Calculated properties

compound, symmetry, system, functional, remark, result
α-alumina, R3̄c, "point defect As_{O}, neutral charge state, 1 unpaired electron, defect concentration 1 × 10²⁰ cm⁻³, T = 300 K, RTA", HSE06 (partly with r²SCAN force constants) + T-matrix and Boltzmann transport, the same calculation in r2SCAN missed its lab check; leaves out scattering by the defect's spin or reorientation, frequency up to which the spectral thermal conductivity integrates to 50% of κ_lat 4.1 THz; Λph at 50% cumulative κph 37 nm
Nd-doped rutile TiO₂ with 1 Nd replacing Ti and 1 interstitial H per 16 formula units, -, "stress-free P1 phase, most stable arrangement tested, ideal rutile frame with a ≤ b, single-domain state at fixed strain and 0 K", LDA, "the same calculation in r2SCAN+rVV10 missed its lab check; the rutile cell is partly reconstructed; the rutile cell can't hold a distortion that may lower it; the cell is polar, so this may be a frozen ferroelectric's response; undoped rutile TiO2 comes out much too soft", orientationally averaged static dielectric constant 147; static k-value in the a direction 111; static relative permittivity along the b axis 128; static dielectric constant along c 201
otherwise clean AlN(101̄0) surface, -, "reaction H2(g) + Cl* → H* + HCl(g) (exchange with a surface group; the molecule's H atom bonds to the surface group's Cl atom, and the rest of the molecule stays on the surface) at a surface Al atom, N-H at a neighbouring site, 1.23 nm² periodic surface cell", RPBE//r²SCAN+rVV10, not checked against measurements; no saddle was found, activation energy from the adsorbed state 2.16 eV
amorphous oxide with a metal composition of In:Ga:Zn = 4:1:1, -, "O atom (bonded to 2 In, 1 Ga and 1 Zn; 3.07 Å from the defect) at an O vacancy holding two H (charge +2; as one H on metal and a hydroxyl; the missing O was bonded to 3 In; nearest metals In at 2.1 Å, In at 2.1 Å, In at 2.2 Å, In at 3.0 Å and In at 3.5 Å)", r2SCAN, "not checked against measurements; a learned potential made the glass; the structure isn't a minimum in HSE06; without the cell's charged background, about 0.2 eV higher per unit of positive charge; with the core hole its sign may differ", initial-state oxygen 1s core-electron binding energy minus its mean value in the film without defects 0.39 eV; initial-state ΔBE(O 1s) vs. the same atom without the defect 0.17 eV